Calculated properties

compound; symmetry; functional; theoretical lowest direct bandgap [eV]
monoclinic Hg2V3Br8; C2/m; HSE06 hybrid DFT; 0.27